amorphous Ga-Zn oxide (Ga:Zn = 1:2), Zn atom (bonded to 4 O; 3.41 Å from the defect) at interstitial H (charge +1; as a hydroxyl; nearest metals Ga at 2.5 Å, Zn at 2.5 Å, Zn at 2.8 Å, Ga at 3.0 Å and Zn at 3.3 Å) by LAK on r2SCAN geometries (remark: such values missed their lab check; a learned potential made the glass; includes a lasting rearrangement of the glass) -> ⁶⁷Zn quadrupole coupling C_Q (eQV_zz/h) 41.0 MHz
amorphous In-Ga-Zn oxide (In:Ga:Zn = 2:1:3), Zn atom (bonded to 4 O; to 5 O without the defect; 2.53 Å from the defect) at an O vacancy (charge +2; the missing O was bonded to 2 Ga and 2 Zn; nearest metals Ga at 1.9 Å, Zn at 2.4 Å, Ga at 2.4 Å, Zn at 2.5 Å and Zn at 3.6 Å) by r2SCAN meta-GGA (remark: such values missed their lab check; a learned potential made the glass; includes a lasting rearrangement of the glass) -> ⁶⁷Zn quadrupole coupling C_Q (eQV_zz/h) 24.9 MHz, quadrupole asymmetry parameter η 0.44
amorphous Ga-Zn oxide (Ga:Zn = 1:5), Zn atom (bonded to 4 O; 3.45 Å from the defect) at an O vacancy holding one H (charge +1; as H on metal; the missing O was bonded to 4 Zn; nearest metals Zn at 1.6 Å, Zn at 2.0 Å, Zn at 2.1 Å, Zn at 2.9 Å and Zn at 3.5 Å) by r2SCAN meta-GGA (remark: such values missed their lab check; a learned potential made the glass) -> ⁶⁷Zn quadrupole coupling C_Q (eQV_zz/h) 13.1 MHz, quadrupole asymmetry parameter η 0.32
non-crystalline In-Zn oxide of metal composition In:Zn = 1:2, Zn atom (bonded to 4 O at 1.92 to 2.03 Å), defect-free, quenched sample 4 by HSE06 on r2SCAN geometries (remark: such values missed their lab check; a learned potential made the glass) -> ⁶⁷Zn quadrupole coupling C_Q (eQV_zz/h) 20.7 MHz
amorphous In-Zn oxide (In:Zn = 1:1), Zn atom (bonded to 5 O at 1.98 to 2.17 Å), defect-free, quenched sample 6 by r2SCAN meta-GGA (remark: such values missed their lab check; a learned potential made the glass) -> ⁶⁷Zn quadrupole coupling C_Q (eQV_zz/h) 21.4 MHz, quadrupole asymmetry parameter η 0.18
non-crystalline Ga-Zn oxide of metal composition Ga:Zn = 1:1, Zn atom (bonded to 4 O; 2.38 Å from the defect) at interstitial H (charge -1; as a hydroxyl; nearest metals Zn at 2.2 Å, Zn at 2.3 Å, Zn at 2.4 Å, Zn at 2.5 Å and Zn at 2.8 Å) by LAK on r2SCAN geometries (remark: such values missed their lab check; a learned potential made the glass; metals trap two of the electrons; includes a lasting rearrangement of the glass) -> ⁶⁷Zn quadrupole coupling C_Q (eQV_zz/h) -10.5 MHz
amorphous InGaZnO4 (cooled at 3 K/ps), Zn atom (bonded to 4 O at 1.94 to 2.09 Å), defect-free, quenched sample 6 by r2SCAN meta-GGA (remark: such values missed their lab check; a learned potential made the glass; the sign means little, as η is near 1) -> ⁶⁷Zn quadrupole coupling C_Q (eQV_zz/h) -12.1 MHz, quadrupole asymmetry parameter η 0.90
non-crystalline In-Zn oxide of metal composition In:Zn = 1:3, Zn atom (bonded to 4 O; 3.10 Å from the defect) at an O vacancy (charge +2; the missing O was bonded to 1 In and 3 Zn; nearest metals Zn at 2.2 Å, Zn at 2.4 Å, Zn at 2.4 Å, In at 2.6 Å and Zn at 3.1 Å) by r2SCAN meta-GGA (remark: such values missed their lab check; a learned potential made the glass; the sign means little, as η is near 1) -> ⁶⁷Zn quadrupole coupling C_Q (eQV_zz/h) 20.4 MHz, quadrupole asymmetry parameter η 0.99
amorphous mixed oxide of indium, gallium and zinc in the atomic proportions 1:4:1, Zn atom (bonded to 4 O at 1.97 to 2.07 Å), defect-free, quenched sample 3 by HSE06 on r2SCAN geometries (remark: such values missed their lab check; a learned potential made the glass) -> ⁶⁷Zn quadrupole coupling C_Q (eQV_zz/h) -11.3 MHz
amorphous In-Ga-Zn oxide (In:Ga:Zn = 1:1:4), Zn atom (bonded to 4 O at 1.96 to 2.00 Å), defect-free, quenched sample 6 by r2SCAN meta-GGA (remark: such values missed their lab check; a learned potential made the glass) -> ⁶⁷Zn quadrupole coupling C_Q (eQV_zz/h) -18.7 MHz, quadrupole asymmetry parameter η 0.59
non-crystalline In-Zn oxide of metal composition In:Zn = 1:5, Zn atom (bonded to 4 O; 2.90 Å from the defect) at an O vacancy holding two H (charge +2; as one H on metal and a hydroxyl; the missing O was bonded to 4 Zn; nearest metals Zn at 1.7 Å, Zn at 2.0 Å, Zn at 2.2 Å, Zn at 2.6 Å and In at 3.1 Å) by LAK on r2SCAN geometries (remark: such values missed their lab check; a learned potential made the glass; includes a lasting rearrangement of the glass) -> ⁶⁷Zn quadrupole coupling C_Q (eQV_zz/h) 31.5 MHz
amorphous mixed oxide of indium, gallium and zinc in the atomic proportions 10:1:1, Zn atom (neighbours O at 1.94, 1.94, 1.96 and 2.17 Å; nearest metal In at 2.97 Å; 2.18 Å from the defect) at an O vacancy (charge +2; the missing O was bonded to 2 In and 2 Zn; nearest metals Zn at 2.2 Å, In at 2.3 Å, In at 2.5 Å, Zn at 2.5 Å and In at 3.4 Å) by LAK on r2SCAN geometries (remark: such values missed their lab check; a learned potential made the glass) -> ⁶⁷Zn quadrupole coupling C_Q (eQV_zz/h) 33.3 MHz, quadrupole asymmetry parameter η 0.53